DFT results

rev-vdW-DF2 predicts that the surface reaction CH₃CH₂OH* → CH₃CHOH* + H* over Ru(0001) at a Me-amd coverage of 3.1 per nm² (1.59 nm² cell, Me-amd: N,N'-dimethylacetamidinate) (remark: this method missed its lab check on clean surfaces' barriers; it binds differently on the clean surface; the clean surface's cell may differ in width) has a ΔΔE_TS (covered − clean, each vs. gas phase) of 0.81 eV.
optB88-vdW//rev-vdW-DF2 predicts that H loss from adsorbed CH₃CH(CH₃)OH to give CH₃CH(CH₂)OH* and H* on Ir(111) after preadsorption of 1.9 C5H5 per nm² (simulation cell of 1.61 nm² in the surface plane) (remark: the same calculation in rev-vdW-DF2 missed its lab check on clean surfaces' barriers; the layer has a lower arrangement that the search missed; it binds differently on the clean surface; the clean surface's cell may differ in width) has a ΔΔE_TS (covered − clean, each vs. gas phase) of 0.24 eV.